- Co-Pt-Ni compound Co₃Pt₂Ni₃ [P4̄m2], (001)-plane biaxial strain: +0.8%: DFT-LDA atomic volume 11.4 Å^3/atom